1. CsF<sub>5</sub>KMoO (Imm2), ε<sub>biax</sub> = +2% in the (010) plane: PBEsol maximum local spin moment 0.850 Bohr magnetons, strain energy E<sub>s</sub> -0.008 meV atom⁻¹, mean in-plane stress (negative in compression) 0.309 GPa